First-principles data

- CuSb2 (Fm-3m, cubic): r2SCAN+rVV10 charge-current spin polarization Pj (majority spin positive) 0.00 %, rms electron velocity at the Fermi level 13.80 10⁵ m/s, lowest plasma frequency ωp along any direction 9.63 eV, product of bulk resistivity and electron mean free path 7.5 10⁻¹⁶ Ω m², ρ0λ along the optimal transport axis 7.5 10⁻¹⁶ Ω m², highest ρλ among the transport axes 7.5 10⁻¹⁶ Ω m²
- Al5Si3 (Imma): r²SCAN charge-current spin polarization Pj (majority spin positive) 0.00 %, lowest plasma frequency ωp along any direction 0.46 eV, maximum plasma frequency over all directions 7.41 eV, product of bulk resistivity and electron mean free path 15.3 10⁻¹⁶ Ω m², ρ0λ along the optimal transport axis 9.6 10⁻¹⁶ Ω m², rms electron velocity at the Fermi level 9.50 10⁵ m/s
- MgHg3 (Pm-3m, cubic): r²SCAN charge-current spin polarization Pj (majority spin positive) 0.00 %, lowest plasma frequency ωp along any direction 8.08 eV, maximum plasma frequency over all directions 8.08 eV, product of bulk resistivity and electron mean free path 10.1 10⁻¹⁶ Ω m², ρ0λ along the optimal transport axis 10.1 10⁻¹⁶ Ω m², highest ρλ among the transport axes 10.1 10⁻¹⁶ Ω m²
- BiGe3O8 (Immm, orthorhombic): r²SCAN charge-current spin polarization Pj (majority spin positive) 0.00 %, lowest plasma frequency ωp along any direction 1.09 eV, maximum plasma frequency over all directions 3.59 eV, product of bulk resistivity and electron mean free path 32.9 10⁻¹⁶ Ω m², ρ0λ along the optimal transport axis 15.9 10⁻¹⁶ Ω m², highest ρλ among the transport axes 147.3 10⁻¹⁶ Ω m²
- BiSb2As (R3m): r2SCAN+rVV10 charge-current spin polarization Pj (majority spin positive) 0.00 %, rms electron velocity at the Fermi level 5.91 10⁵ m/s, lowest plasma frequency ωp along any direction 1.64 eV, product of bulk resistivity and electron mean free path 105.4 10⁻¹⁶ Ω m², ρ0λ along the optimal transport axis 103.9 10⁻¹⁶ Ω m², highest ρλ among the transport axes 106.1 10⁻¹⁶ Ω m²
- ScZrN2 (P4/mmm, tetragonal): r²SCAN charge-current spin polarization Pj (majority spin positive) 0.00 %, lowest plasma frequency ωp along any direction 6.50 eV, maximum plasma frequency over all directions 6.55 eV, product of bulk resistivity and electron mean free path 11.1 10⁻¹⁶ Ω m², ρ0λ along the optimal transport axis 11.0 10⁻¹⁶ Ω m², highest ρλ among the transport axes 11.2 10⁻¹⁶ Ω m²
- dimolybdenum nitride (P6_3/mmc, hexagonal): r²SCAN charge-current spin polarization Pj (majority spin positive) 0.00 %, lowest plasma frequency ωp along any direction 4.95 eV, maximum plasma frequency over all directions 5.16 eV, product of bulk resistivity and electron mean free path 7.9 10⁻¹⁶ Ω m², ρ0λ along the optimal transport axis 7.8 10⁻¹⁶ Ω m², highest ρλ among the transport axes 8.0 10⁻¹⁶ Ω m²
- Cu3Zn3In (I4mm, tetragonal): r²SCAN charge-current spin polarization Pj (majority spin positive) 0.00 %, lowest plasma frequency ωp along any direction 6.59 eV, maximum plasma frequency over all directions 8.58 eV, product of bulk resistivity and electron mean free path 11.0 10⁻¹⁶ Ω m², ρ0λ along the optimal transport axis 9.7 10⁻¹⁶ Ω m², highest ρλ among the transport axes 14.8 10⁻¹⁶ Ω m²
- RbHgZnF6 (P4_2/mmc, tetragonal): r²SCAN charge-current spin polarization Pj (majority spin positive) 0.00 %, lowest plasma frequency ωp along any direction 2.65 eV, maximum plasma frequency over all directions 2.69 eV, product of bulk resistivity and electron mean free path 26.8 10⁻¹⁶ Ω m², ρ0λ along the optimal transport axis 26.4 10⁻¹⁶ Ω m², highest ρλ among the transport axes 27.1 10⁻¹⁶ Ω m²
- Y5Ir3 (P4/ncc, tetragonal): r²SCAN charge-current spin polarization Pj (majority spin positive) 0.00 %, lowest plasma frequency ωp along any direction 1.49 eV, maximum plasma frequency over all directions 1.58 eV, product of bulk resistivity and electron mean free path 39.7 10⁻¹⁶ Ω m², ρ0λ along the optimal transport axis 37.6 10⁻¹⁶ Ω m², highest ρλ among the transport axes 44.6 10⁻¹⁶ Ω m²
- Y5Zn2Bi (I4/mcm, tetragonal): r²SCAN charge-current spin polarization Pj (majority spin positive) 8 %, lowest plasma frequency ωp along any direction 1.67 eV, maximum plasma frequency over all directions 1.90 eV, product of bulk resistivity and electron mean free path 39.8 10⁻¹⁶ Ω m², ρ0λ along the optimal transport axis 35.7 10⁻¹⁶ Ω m², highest ρλ among the transport axes 42.2 10⁻¹⁶ Ω m²
- MAX-phase Zr2GaC: r²SCAN charge-current spin polarization Pj (majority spin positive) 0.00 %, lowest plasma frequency ωp along any direction 1.85 eV, maximum plasma frequency over all directions 4.62 eV, product of bulk resistivity and electron mean free path 19.1 10⁻¹⁶ Ω m², ρ0λ along the optimal transport axis 14.1 10⁻¹⁶ Ω m², highest ρλ among the transport axes 65.3 10⁻¹⁶ Ω m²